formula	system	functional	remark	barrier to diffuse 10 Å from its lowest-energy site [eV]
Ge atom dissolved interstitially in amorphous SiO2	charge q = 0, average of all cells	PBEsol on r²SCAN geometries	not checked against measurements; a learned potential made the glass; an electronic state is unsure	1.84
K atom dissolved interstitially in amorphous Si4O5N2	charge q = +1, average of all cells	r²SCAN	not checked against measurements; a learned potential made the glass	1.95
an extra Cu atom in amorphous SiOₓ with x = 1.5	charge 0, mean over cells	PBEsol on r²SCAN geometries	not checked against measurements; the glass is a bond-switching model	1.15
single K impurity in carbon-doped silicon oxide (SiCOH) with 25% CH2 bridging	charge q = +1, average of all cells	PBEsol on r²SCAN geometries	not checked against measurements; the glass is a bond-switching model	0.94
Ir atom dissolved interstitially in amorphous SiO2	charge q = 0, average of all cells	PBEsol on r²SCAN geometries	not checked against measurements; a learned potential made the glass	2.03
Co atom dissolved interstitially in amorphous SiO2	charge q = +1, average of all cells	HSE06 on r²SCAN geometries	the same calculation in r2SCAN missed its lab check; a learned potential made the glass	0.59
K atom dissolved interstitially in amorphous Na2Si2O5	charge q = +1, average of all cells	r²SCAN	not checked against measurements; a learned potential made the glass	1.08
Ru atom dissolved interstitially in amorphous Si2N2O	charge q = 0, average of all cells	PBEsol on r²SCAN geometries	not checked against measurements; a learned potential made the glass; the guest binds to a flaw of the glass in some cells	3.03
extra K atom in porous OSG (SiCOH) with CH3:Si = 2:3	charge q = 0, average of all cells	r²SCAN+rVV10 on r²SCAN geometries	not checked against measurements; the glass is a bond-switching model; charge or spin leaves the guest in some cells	0.33
an extra Al atom in amorphous silicon oxycarbide with 9% C and no H	charge 0, mean over cells	HSE06 on r²SCAN geometries	not checked against measurements; the glass is a bond-switching model; charge or spin leaves the guest in some cells	3.15
K atom dissolved interstitially in amorphous Ta2O5	charge q = +1, average of all cells	PBEsol on r²SCAN geometries	not checked against measurements; a learned potential made the glass; a lower path may be missing	2.43
interstitially incorporated Cu in H-containing amorphous SiBCN (8% H)	charge q = +1, average of all cells	DD-PBE0 on r²SCAN geometries	not checked against measurements; the glass is a bond-switching model; the guest binds to a flaw of the glass in some cells; may be too low, as a lower state was found	1.69
Cu atom dissolved interstitially in amorphous Ta2O5	charge q = +1, average of all cells	r²SCAN	not checked against measurements; a learned potential made the glass	0.93
an extra Na atom in amorphous La2Si2O7	charge +1, mean over cells	PBEsol on r²SCAN geometries	not checked against measurements; a learned potential made the glass	1.76
amorphous SiOₓ (x = 1.5) containing one interstitial Ga atom	charge q = +1, average of all cells	PBEsol on r²SCAN geometries	not checked against measurements; the glass is a bond-switching model	0.72
an extra La atom in amorphous TiO2	charge +3, mean over cells	DD-PBE0 on r²SCAN geometries	not checked against measurements; a learned potential made the glass; a lower path may be missing	4.42